Simulation summary

amorphous In-Ga-Zn-O (In:Ga:Zn = 4:2:3), Ga atom (bonded to 4 O at 1.79 to 1.94 Å), sample 5, generated by quenching, no defect introduced by LAK on r2SCAN geometries (remark: such values missed their lab check; a learned potential made the glass) -> C_Q(⁷¹Ga) -23.6 MHz
amorphous indium zinc oxide with an atomic In:Zn ratio of 1:3, In atom (bonded to 5 O; to 6 O without the defect; 2.43 Å from the defect) at an O vacancy holding one H (charge +1; as H on metal; the missing O was bonded to 2 In and 2 Zn; nearest metals Zn at 1.8 Å, In at 2.2 Å, In at 2.4 Å, Zn at 2.6 Å and Zn at 3.0 Å) by HSE06 on r2SCAN geometries (remark: such values missed their lab check, which had only other elements; a learned potential made the glass) -> C_Q(¹¹⁵In) -125 MHz
gaseous SnMe3(vinyl)⁺, doublet, cation of: trimethyl(vinyl)tin by ωB97X-D3(BJ) -> Hirshfeld spin pop. per CH3 ligand (max) 0.73, spin population on the CH=CH2 group (Hirshfeld) 0.07
amorphous In-Ga-Zn-O (In:Ga:Zn = 2:1:2), O atom (bonded to 1 In, 1 Ga and 2 Zn; to 1 In, 1 Ga and 1 Zn without the defect; 3.52 Å from the defect) at interstitial H (charge +1; as a hydroxyl; nearest metals Ga at 2.3 Å, Ga at 2.5 Å, Zn at 2.7 Å, Ga at 3.3 Å and In at 3.3 Å) by DFT-r2SCAN (remark: such values missed their lab check; a learned potential made the glass; includes a lasting rearrangement of the glass) -> ¹⁷O QCC (C_Q) -2.35 MHz, quadrupole asymmetry parameter η 0.41
amorphous indium zinc oxide with an atomic In:Zn ratio of 2:1, O atom (bonded to 3 In and 1 Zn; 2.89 Å from the defect) at an O vacancy holding one H (charge -1; as H on metal; the missing O was bonded to 3 In; nearest metals In at 1.5 Å, In at 2.1 Å, In at 2.4 Å, Zn at 2.4 Å and In at 3.6 Å) by DFT-r2SCAN (remark: such values missed their lab check; a learned potential made the glass; it may ionize in a larger cell; metals trap two of the electrons, and in HSE06 such forms are almost never as stable as charge +1; includes a lasting rearrangement of the glass) -> ¹⁷O QCC (C_Q) 2.86 MHz, quadrupole asymmetry parameter η 0.36
amorphous InGaZnO4, O atom (neighbours Ga at 1.84 Å (which has 4 O), Zn at 1.95 Å (4 O), In at 2.07 Å (5 O)), defect-free, quenched sample 2, 1 eV broadening, energy scale calibrated to ZnO's measured peak by r2SCAN with half a core hole (remark: not checked against measurements; a learned potential made the glass) -> O K-edge XAS peak cross-section (1st of 4 peaks) 0.81 Mb, O K-edge XAS intensity at the top of peak 2 of 4 (as a cross section) 1.14 Mb, O K-edge NEXAFS cross section at the 3rd of 4 maxima 0.48 Mb, maximum cross-section of the 4th of 4 peaks in the O K-edge absorption spectrum 0.54 Mb
bare (110) face of molybdenum, reaction Mo(NtBu)2(NMe2)2 → Mo(NtBu)2(NMe2)* + NMe2* (Mo(NtBu)2(NMe2)2 = bis(tert-butylimido)bis(dimethylamido)molybdenum) at a full inhibitor layer of 3-hexyne (bound by hexyne → C6H9* + ½ H2; 3.3 per nm²), 1.54 nm² supercell, gas pressure 10 Pa by transition-state theory on r2SCAN+rVV10 (remark: not checked against measurements; from a constrained structure, not a true saddle; with estimated vibrations) -> Arrhenius Ea of the reaction from the adsorbed state at 250 °C 3.79 eV, log10 of the forward prefactor in s⁻¹ at 250 °C, with the adsorbed state as the initial state 8.5, base-10 logarithm of the unimolecular rate constant from the adsorbed state in s⁻¹ at 250 °C -28.0, log10 of the reactive sticking coefficient at 250 °C -41.1
copper (Cu) in #225, substitutional-interstitial Zn-O pair (Zn on the Cu site), 108-site supercell, pair separation 3.16 Å, 3 common host neighbors, O coordinated by 6 Cu by DFT-r2SCAN -> change in relaxation volume upon pair formation -0.3 Å³, largest shift in position of any host atom 0.19 Å, Bader charge on Zn 0.27 e, d_min(Zn-Cu) 2.52 Å, Zn off-site displacement 0.04 Å, Bader charge on O -1.15 e
Si2ON2 in Cmc21, interstitial B by DD-RSH-CAM (remark: a lower state may be missing; the host's gap may be too wide; this method missed its lab check) -> trap level Et − Ev (3+/2+) 2.13 eV, trap depth Ec − Et (3+/2+) 5.98 eV, trap level Et − Ev (2+/1+) 3.01 eV, trap depth Ec − Et (2+/1+) 5.10 eV, trap level Et − Ev (1+/0) 3.62 eV, trap depth Ec − Et (1+/0) 4.48 eV
bare TiN(100), reaction [C5H7O2]* + Ru(C6H6)(chd) → [C5H7O2]Ru(C6H6)* + chd (Ru(C6H6)(chd) = (benzene)(1,3-cyclohexadiene)ruthenium) at a full inhibitor layer of acetylacetone (enol) (bound by Hacac → C5H7O2* + ½ H2; 3.4 per nm²), 1.78 nm² cell, gas at 10 Pa by transition-state theory on r2SCAN+rVV10 (remark: not checked against measurements; from a constrained structure, not a true saddle; its electronic state is in doubt; the final products' energy is unknown; with estimated vibrations) -> lg(r_net / s⁻¹) per site, competing pathways excluded, T = 150 °C -58.3, lg(r_net / s⁻¹) per site, competing pathways excluded, T = 250 °C -47.4, lg(r_net / s⁻¹) per site, competing pathways excluded, T = 350 °C -39.9
CaC2-type yttrium dicarbide, r2SCAN lattice parameters and atomic positions by r2SCAN+SOC -> Sharvin conductance per unit area through the (001) plane 0.824 ×10¹⁵ S/m², Sharvin conductance per unit area through the (100) plane 0.658 ×10¹⁵ S/m², Sharvin conductance per unit area through the (110) plane 0.606 ×10¹⁵ S/m², Sharvin conductance per unit area through the (101) plane 0.709 ×10¹⁵ S/m², Sharvin conductance per unit area through the (111) plane 0.648 ×10¹⁵ S/m²
dissociation of CoF3⁻ into CoF2⁻ and F in the gas phase by ωB97M-V//ωB97X-D3(BJ) (remark: not checked against measurements) -> energy of dissociation at 0 K 4.82 eV